Calculated properties

According to r2SCAN + spin-orbit coupling, triclinic Zn₂(AsO₄)(OH) (P1̄, no. 2) has a r²SCAN bandgap including SOC of 3.14 eV.

According to r2SCAN + spin-orbit coupling, trigonal PbCdF₆ (P3̄1c, no. 163) has a r²SCAN bandgap including SOC of 3.07 eV.

According to r2SCAN + spin-orbit coupling, monoclinic hafnyl sulfate (C2/c, no. 15) has a r²SCAN bandgap including SOC of 5.12 eV.

According to r2SCAN + spin-orbit coupling, Ba3WN4 (Pmn21) has a r²SCAN bandgap including SOC of 1.89 eV.

According to r2SCAN + spin-orbit coupling, monoclinic C₁₀H₈N₆ (P2₁/c, no. 14) has a r²SCAN bandgap including SOC of 3.12 eV.

At the r2SCAN + spin-orbit coupling level, monoclinic Rb₃TlS₃ (C2/m, no. 12) shows a r²SCAN bandgap including SOC of 2.26 eV.

According to r2SCAN + spin-orbit coupling, Sr2SI2 (R-3m) has a r²SCAN bandgap including SOC of 3.12 eV.

According to r2SCAN + spin-orbit coupling, tetragonal Fr₃ZnH₅ (I4/mcm, no. 140) has a r²SCAN bandgap including SOC of 2.83 eV.

According to r2SCAN + spin-orbit coupling, orthorhombic K₂Ni₃Te₄ (Fmmm, no. 69) has a r²SCAN bandgap including SOC of 0.18 eV.

At the r2SCAN + spin-orbit coupling level, rhombohedral Tl₆TeO₆ (R3̄, no. 148) shows a r²SCAN bandgap including SOC of 2.04 eV.

At the r2SCAN + spin-orbit coupling level, monoclinic Ba₂Hf₃Se₈ (C2/m, no. 12) shows a r²SCAN bandgap including SOC of 1.51 eV.

According to r2SCAN + spin-orbit coupling, monoclinic Ba₂Ca(BO₃)₂ (C2/m, no. 12) has a r²SCAN bandgap including SOC of 4.82 eV.

According to r2SCAN + spin-orbit coupling, Hf3Ni4Bi4 (I-42m) has a r²SCAN bandgap including SOC of 0.50 eV.

At the r2SCAN + spin-orbit coupling level, monoclinic TlCdPS₄ (P2₁/m, no. 11) shows a r²SCAN bandgap including SOC of 1.69 eV.

According to r2SCAN + spin-orbit coupling, tetragonal FrK₃H₄ (I4/mmm, no. 139) has a r²SCAN bandgap including SOC of 2.61 eV.

According to r2SCAN + spin-orbit coupling, monoclinic LiAg₂ScF₆ (P2₁/c, no. 14) has a r²SCAN bandgap including SOC of 2.83 eV.